DFT results

B2GP-PLYP-D3(BJ)//ωB97X-D3(BJ) predicts that the gas-phase dissociative ionization e⁻ + IrOF2 → IrF2 + O⁺ + 2 e⁻ (remark: not checked against measurements; includes a large, rough spin-orbit shift) has a thermochemical threshold at 0 K of 18.07 eV. LDA gives TiO₂:Si (rutile, 1 Si_Ti in 8 f.u.) ((110) film with in-plane lattice parameters fixed to those of RuO₂, P1 symmetry, ideal rutile axes ordered a ≤ b) (remark: the same calculation in PBEsol on the r2SCAN+rVV10 structure missed its lab check; for one orientation of the dopants) an electronic contribution to the permittivity along a of 7.05, a bb component of the electronic dielectric tensor of 7.06 and an ε^∞_cc of 7.86. detailed balance with unit sticking on RPBE//rev-vdW-DF2 gives the CH₂CCH₂–MoSi₂(110) adsorption system (tetragonal substrate, molybdenum/silicon surface termination) (remark: the same calculation in rev-vdW-DF2 missed its lab check on binding energies) a log10 of the thermal desorption rate constant k_des in s⁻¹ at 200 °C of 3.9, a log10 of the thermal desorption rate constant k_des in s⁻¹ at 300 °C of 6.3 and a log10 of the thermal desorption rate constant k_des in s⁻¹ at 400 °C of 8.0. rev-vdW-DF2 gives the surface reaction CCCHCHO_ads → CCCHCO_ads + H_ads on single-crystal Cu(111) (remark: not checked against measurements) a ΔE_rxn (species adsorbed separately) of 0.84 eV. B2GP-PLYP-D3(BJ)//ωB97X-D3(BJ) predicts that gaseous RuH2Cl⁻ (triplet, anion of: chlorodihydridoruthenium) (remark: the singlet is spin-contaminated, so the true gap is probably about twice this) has a singlet–triplet electronic energy gap (ES − ET) of 0.43 eV. r2SCAN predicts that a Zn atom (bonded to 4 O; 3.97 Å from the defect) at an O vacancy holding two H (charge 0; as two H on metals; the missing O was bonded to 1 In, 2 Ga and 1 Zn; nearest metals Ga at 1.8 Å, Ga at 2.1 Å, In at 2.1 Å, Zn at 2.6 Å and Zn at 3.6 Å) in amorphous In-Ga-Zn oxide (In:Ga:Zn = 1:2:1) (remark: not checked against measurements; a learned potential made the glass; with the core hole its sign may differ) has a Zn 1s BE shift (initial state only) vs. mean Zn BE of the defect-free film of -0.41 eV and an initial-state ΔBE(Zn 1s) vs. the same atom without the defect of -0.08 eV. harmonic transition-state theory on rev-vdW-DF2 gives the reaction CHCCHCCH* → CHCCH* + CHC* on Al-terminated RuAl(100) (remark: this method missed its lab check on barriers; no saddle was found on the path) a log₁₀ of the forward rate constant kf (s⁻¹) at 200 °C of -3.9, a log₁₀ of the forward rate constant kf (s⁻¹) at 300 °C of -0.7, a log₁₀ of the forward rate constant kf (s⁻¹) at 400 °C of 1.5 and a lg(k_rev/s⁻¹) at 300 °C, site-normalised, unit coverages of 6.4. RPBE predicts that the Σ3 (111̄)/(1̄1̄5) [11̄0] asymmetric tilt GB in bcc Mo (remark: the same calculation in r2SCAN missed its lab check) has a GB energy of 0.951 J/m2. r2SCAN + transition-state theory with a kT/h prefactor predicts that V_O near the a-ZrO₂/a-Al₂O₃ interface (1.9 Å into the amorphous Al2O3 from interface 1, total charge +1, reaction: H in the O vacancy → the vacancy + H on a nearby anion) (remark: one path at one site in one model; the products have a lower arrangement; not checked against measurements) has a log10 k_−1 (k_−1 in s⁻¹, reverse step, ZPE-corrected) at 125 °C of 1.3 and a log10 k_−1 (k_−1 in s⁻¹, reverse step, ZPE-corrected) at 400 °C of 6.3. r2SCAN+rVV10 with PBEsol's Born charges and ε∞ gives LaGaO₃ (perovskite) (Pnma (No. 62), zero-stress lattice, pseudocubic setting a ≤ b ≤ c, mechanically clamped single domain at 0 K) (remark: not checked against measurements) a dielectric constant along c between fields of ±1 MV/cm of 27.2, an induced dipole moment per unit volume along c in a 1 MV/cm field of 2.32 μC/cm² and an energy storage density at 1 MV/cm along c of 1.15 J/cm³. HSE06 on r2SCAN+rVV10 geometries predicts that o-HfO₂ (Pca2₁, polar) with 3.12% of O sites vacant and uncompensated ((001) film at 0% biaxial strain, Hf32O62 cell, uniform polarization reversal with oxygen crossing the cation planes, through Pbcm) (remark: not checked against measurements) has a ferroelectric switching barrier of 183.2 meV per formula unit. HSE06 gives the nitrogen-on-oxygen substitutional defect in amorphous indium-gallium-zinc oxide (In:Ga:Zn molar ratio of 2:1:3) (O site originally coordinated by Ga (1.78 Å) and two Zn (1.88 and 1.97 Å)) (remark: a learned potential made the glass; not checked against measurements, and a related check on crystals missed; one site in one model) a (+1/-1) thermodynamic transition level above the valence band edge of 1.91 eV. r2SCAN on HSE06 geometries predicts that a magnesium-site vacancy (V_Mg) in magnesium oxide (charge +1, spin 3/2, about C2v symmetry, nucleus: O with 6 Mg at 2.07 to 2.15 Å, 2.95 Å from the atom with the most spin, mean of 4 alike) (remark: HSE06, which gave the structure, may spread the hole too far) has a ¹⁷O quadrupolar coupling constant CQ of -0.71 MHz and a net unpaired spin inside the atomic Voronoi polyhedron of 0.035 electrons. r2SCAN+rVV10 gives the reaction AsH3(g) → AsH2* + H* (dissociative adsorption) at the two atoms of one dimer (bare Si and bare Si) on clean Si(001)-(2×1) with a subsurface Sb atom under the reaction site (surface supercell of 2.36 nm²) a TS distance between the As and Si atoms that become bonded of 2.40 Å, a TS distance between the H and Si atoms that become bonded of 2.06 Å, a TS bond length of the As–H bond that is cleaved of 1.67 Å and a lower bound on the imaginary mode frequency at the first-order saddle point of 869 cm-1. RPBE on r2SCAN+rVV10 geometries predicts that single Pt atom on freestanding 1H-MoTe₂ monolayer with an Te divacancy formed by removing the top and bottom Te atoms of one column (remark: not checked against measurements; leaving the opening costs more) has a cross-layer diffusion barrier from the global-minimum site of 0.97 eV. transition-state theory on optB88-vdW//r2SCAN+rVV10 gives the reaction EtOH → OEt* + H* (by O-H scission; EtOH = ethanol) on clean cobalt (0001) surface (0.84 nm² supercell, gas pressure 10 Pa) (remark: r2SCAN+rVV10 missed its lab check on sticking probabilities; with estimated vibrations) an activation energy of the reaction from the adsorbed state, from the local Arrhenius slope at 250 °C of 0.65 eV, a common logarithm of the forward reaction rate coefficient (per second, from the adsorbed state) at 250 °C of 6.5, a log10 of the rate constant of the reverse reaction in s⁻¹ at 250 °C of 0.4 and a lg of the reactive collision probability at the surface at 250 °C of -3.9. LAK on r2SCAN geometries predicts that a Ga atom (bonded to 4 O at 1.82 to 1.90 Å) in amorphous 3:2:1 indium-gallium-zinc oxide (defect-free quenched configuration #1) (remark: such values missed their lab check; a learned potential made the glass) has a ⁷¹Ga quadrupolar coupling constant C_Q of -16.0 MHz. r2SCAN gives LaCuGe₂ [Cmcm] (r2SCAN cell and atomic positions, with b > a > c) an a-axis ρ₀λ figure of merit in the constant-mean-free-path approximation of 20.4 ×10⁻¹⁶ Ω m², a ρλ along the b axis at constant λ of 41.3 ×10⁻¹⁶ Ω m², a ρ₀λ product along c (constant mean free path approximation) of 23.1 ×10⁻¹⁶ Ω m² and a product of bulk resistivity and electron mean free path ρ0λ (constant λ, conductivity averaged over directions) of 25.7 ×10⁻¹⁶ Ω m². r2SCAN+rVV10 gives a 6-atom Ti cluster on bare TiN(111), ending in Ti (lowest-energy structure found, unreacted with the surface) (remark: this method missed its lab check; a larger cell may hold a lower, longer shape; the slab's magnetism may be an artefact) an average adatom–adatom binding energy per atom of the cluster, isolated-adatom reference (positive = attractive) of 0.20 eV, an E_(N−1) + E1 − EN (adsorbed clusters and isolated adatom) of 0.17 eV, a ΔE per atom relative to bulk metal of 0.26 eV, a binding energy per atom relative to free atoms (positive = bound) of 4.62 eV, a reaction energy for dissociation into adsorbed fragments of 4 and 2 atoms of 0.70 eV and a reaction energy for dissociation into adsorbed fragments of 3 and 3 atoms of 0.56 eV. LAK + Landauer transport gives the Σ3 (22-1)/(001)[1-10] asymmetric tilt grain boundary in bcc W (remark: the same calculation in r2SCAN missed its lab check) an area-normalized resistance of 1.96 fΩ m², a 1 − T̄ for electrons incident from the (221̄) grain (T̄ = mean transmission probability) of 58.1 %, a 1 − T̄ for electrons incident from the (001) grain (T̄ = mean transmission probability) of 61.1 % and a Landauer G/A of 0.3034 ×10¹⁵ S/m². LDA on r2SCAN+rVV10 geometries predicts that a free-standing (111) film of 5 cation layers cut from rhombohedral (R3) HfO2 (indexed on a 5.1 × 5.1 × 5.1 Å cell, bare, faces named by its polarization as cut) (remark: not checked against measurements) has a parent-crystal ΔE vs. bulk monoclinic (P21/c) of 182.9 meV per cation. r2SCAN on r2SCAN+rVV10 geometries predicts that adsorbed atomic Br on bare NiAl(110) surface (1.08 nm⁻² coverage) has a work function of the adsorbate-covered surface of 4.72 eV. r2SCAN ΔSCF gives fluorine on the oxygen site next to an oxygen-site vacancy (F_O–V_O) in bixbyite indium oxide (charge +1, atom: O with 4 In at 2.13 to 2.27 Å, 2.7 Å from the defect) (remark: such values missed their lab check) an O 1s core-level shift (CLS) referenced to the ideal bulk crystal of 0.43 eV, an initial-state component of the oxygen 1s XPS chemical shift, referenced to the defect-free host of 0.80 eV and a final-state relaxation contribution to the O 1s BE shift from the perfect-lattice value of -0.37 eV. optB88-vdW//rev-vdW-DF2 predicts that the reaction AlHI2* → AlI2* + H* on Al-terminated Al3Ta(110) (remark: the same calculation in rev-vdW-DF2 missed its lab check; the top lies below the separated reactants or products) has an activation energy (Ea) relative to the adsorbed reactant state of 0.56 eV and an apparent activation energy relative to the gas-phase reactant of -1.92 eV.